Calculated properties

[DFT (PBE)] C1 S1 Tl2 V1 [P-6m2]: density of states within about 0.4 eV of the Fermi energy = 0.474 states/eV per atom, electron spin polarization in an energy window around E_F = 58.93 %, largest atomic spin magnetic moment = 0.866 Bohr magnetons
[revPBE] Co3 Ni1 Si8 [I4/mmm], neutral Si self-interstitial, 24-atom cell: density of states within about 0.4 eV of the Fermi energy = 0.231 states/eV per atom
[DFT-LDA] Ge1 S1 Se4 Sn3 Te3, 2D form (remark: doubtful): density of states within about 0.4 eV of the Fermi energy = 0.344 states/eV per atom
[r2SCAN meta-GGA] B4 Re1 Ru1 [P-6m2], Cu-for-Ru substitution, 1 in 4: density of states within about 0.4 eV of the Fermi energy = 0.195 states/eV per atom
[DFT (PBEsol)] CoCu2Au3In6 [P2/m]: density of states within about 0.4 eV of the Fermi energy = 0.407 states/eV per atom, E_mix (ref. CoAuIn2 and CuAuIn2, both Cmmm) = -16.83 meV atom⁻¹
[DFT (PBE)] Mo3B2 [P4/mbm]: density of states within about 0.4 eV of the Fermi energy = 0.536 states/eV per atom
[rSCAN] Cd1 Li1 [P4/mmm]: density of states within about 0.4 eV of the Fermi energy = 0.293 states/eV per atom
[DFT (PBEsol)] Al12 Mo2 Nb1 Ta1 [Pmmm]: density of states within about 0.4 eV of the Fermi energy = 0.405 states/eV per atom
[optB88-vdW] Ir1 Te2 [C2/m], Al-for-Ir substitution, under +0.75% of biaxial strain in the (11-20) plane, 25% Al: density of states within about 0.4 eV of the Fermi energy = 0.543 states/eV per atom
[r2SCAN meta-GGA] Se2 Ti1, 2D form: density of states within about 0.4 eV of the Fermi energy = 0.317 states/eV per atom
[r2SCAN meta-GGA] Mo2 Zr1 [I4_1/amd], Sc-for-Zr substitution, under -0.8% of biaxial strain in the (001) plane, 12.5% Sc: density of states within about 0.4 eV of the Fermi energy = 0.623 states/eV per atom
[vdW-DF-C09] Al6 Nb1 Ti1 [P4/mmm], Cd-for-Al substitution (next to 8 Al and 4 Nb), 1 in 24: density of states within about 0.4 eV of the Fermi energy = 0.374 states/eV per atom
[PBEsol+D3(BJ)] ordered InP0.2Sb0.8 [R3m] (remark: doubtful): density of states within about 0.4 eV of the Fermi energy = 0.056 states/eV per atom